With transition-state theory on r²SCAN+rVV10, we obtain for the reaction In-O + H2S → In-SH + H-O of one molecule with one In-O bond in InGaZnO4 with an amorphous structure (reaction at one typical 2.12 Å bond, where the attacked In has 5 O ligands and the departing O binds 4 In at 90°, 99° and 117° to that bond) (remark: not checked against measurements; a learned potential made the glass; other bonds change too; the search is unsure in glasses with a metal; the attacked bond doesn't fully break; no tunnelling or back reaction) a log10 of the reaction rate per bond in s⁻¹ at 400 °C, in equilibrium with the gas at 1 bar of -25.0 and a log10 of the reaction rate per bond in s⁻¹ at 900 °C, in equilibrium with the gas at 1 bar of -12.4. Calculations on Si on As's site next to Zn on Ga's site in zinc-blende GaAs [F-43m] (charge -1, spin 1/2, about C3v symmetry, nucleus: As with 4 Ga at 2.45 to 2.48 Å, 3.95 Å from the atom with the most spin, mean of 3 alike) with hybrid DFT (HSE06) yield a N↑ − N↓ in the atom's Voronoi cell of 0.041 electrons, a N_s↑ − N_s↓ in the atom's PAW sphere of 0.002 electrons and a p-projected spin magnetization within the atom's PAW sphere of 0.023 electrons. Calculations on the aqueous cleavage of the Si-B bond of SiF3-BH3⁻ (a cluster model of boron-doped silicon) by F⁻ (3 further explicit waters, etchant at 1 mol/L, associative path) with r²SCAN-D4/SMD//B3LYP-D4 (remark: this method missed its lab check; continuum solvation is poor at so high a charge) yield a ΔG‡ at 25 °C (maximum rise in G from the reactants or any prior minimum) of 117.4 kJ/mol and a log10 of the reaction rate per bond in 1/s from the Eyring equation at 25 °C with 1 M etchant of -7.8. Calculations on Mg on Hf's site next to N on O's site in monoclinic HfO2 [P21/c] (charge 0, spin 1/2, on the O site with 3 Hf at a mean 2.08 Å, about C1 symmetry, nucleus: Hf with 6 O at 2.04 to 2.27 Å and 1 N at 2.24 Å, 2.24 Å from the atom with the most spin) with DD-PBE0 on HSE06 geometries (remark: the isotropic part lacks core polarization) yield a Hf-177 isotropic HFCC of -22.4 MHz and a ¹⁷⁷Hf dipolar HFC A_dip (A∥ = A_iso + 2A_dip) of -0.82 MHz. Calculations on an In atom (bonded to 5 O; 3.75 Å from the defect) at an O vacancy (charge 0; the missing O was bonded to 4 Zn; nearest metals Zn at 1.6 Å, Zn at 1.7 Å, Zn at 1.8 Å, Zn at 2.0 Å and Zn at 3.4 Å) in amorphous oxide of In and Zn in the atomic ratio 1:5 with DFT (r2SCAN) (remark: such values missed their lab check, which had only other elements; a learned potential made the glass) yield a ¹¹⁵In quadrupolar coupling constant C_Q of 238 MHz and a η_Q of 0.61. With ωB97X-D3(BJ), we obtain for the gas-phase protolysis Pt(CH3)3Cp + CH3CH2OH → Pt(CH3CH2O)(CH3)2Cp + CH4 a R_Pt–C (reacting bond in reactant 1) of 2.05 Å, a MBO of the reacting Pt–C bond in reactant 1 of 0.94, a first reactant's Hirshfeld charge on platinum of 0.49 e, a d(H–O) of the reacting bond in the second reactant of 0.96 Å and a Mayer bond order of the reacting H-O bond in the second reactant of 0.98. Calculations on one Ar atom in GeSe with an amorphous structure (lowest-energy site in one cell, centered 2.19 Å from the nearest atom of the pristine glass, shortest contact Ar–Se 3.14 Å) with r²SCAN+rVV10 (remark: not checked against measurements; a learned potential made the glass; bonds of the glass change) yield a ΔE_sol (free gas → dissolved state, negative if exothermic) of 0.44 eV and a zero-point energy (ZPE) contribution to the energy of solution of 0.02 eV. Calculations on HI adsorbed on Ir(111) precovered with 2.9 CH2CHCH2 per nm² (1.03 nm² cell) with r²SCAN+rVV10//rev-vdW-DF2 (remark: the same calculation in rev-vdW-DF2 missed its lab check on clean surfaces; an adsorbed state may be short-lived) yield an energy of adsorption (negative = exothermic) of -0.76 eV and an adsorption energy difference from the bare surface (positive if weaker) of 0.10 eV. Calculations on vanadium (V, which isn't a vacancy) on Ga's site in β-Ga2O3 [C2/m] (on the Ga site with 6 O neighbours at a mean 2.00 Å, net spin 0 μB at charge +2 and 1 μB at charge +1, in a metastable form at charge +2) with DD-r²SCAN (remark: such values missed their lab check) yield a classical (Franck-Condon) emission energy for radiative electron capture at charge +2 of 2.81 eV and a vertical excitation energy from the defect level to the CBM, initial charge state +1 of 5.34 eV. With hybrid DFT (HSE06), we obtain for interstitial H near the interface of HfO2/SiO2 on Si0.75Ge0.25(001) strained to Si (1.4 Å into the amorphous SiO2 from interface 1, the upper (001) face of Si0.75Ge0.25 against SiO2, bonded to 2 Si at charge +1, bonded to 1 Si at charge -1) (remark: one site in one model; shallow levels aren't counted; its rebonding leaves an atom further out short of a bond; its depth differs with its charge) a lowest-energy charge state with the Fermi level at the Si0.75Ge0.25 valence band edge of 1 e and a q (E_F at Si0.75Ge0.25 CBM) of -1 e. With r²SCAN+rVV10 on rev-vdW-DF2 geometries, we obtain for an ordered monolayer of the phosphonic acid C7H9O3P (R-PO(OH)2 → RPO3H* + ½ H2, R = benzyl) on bare (111)-oriented platinum surface (3.75 molecules/nm², 1 per cell) (remark: not checked against measurements) a work function of the bare surface of 5.85 eV. Calculations on the band of the C-H stretch of CH bonded to two C and two Mo (the lower in wavenumber of 2 such; one mode per cell) at the reacting site after the step C5H5* → C5H4* + H* (earlier: Cp is adsorbed alone) on Mo(110) with no preadsorbed species (cell area 1.1 nm²) with r²SCAN+rVV10 (remark: not checked against measurements; the product may have lower forms) yield a surface-normal component of the infrared intensity per cell of 0.1 km/mol.